First-principles data

Rb3Cr7O12 in C2/m
functional: DFT (r2SCAN)
ΔEf: -2.26 eV/atom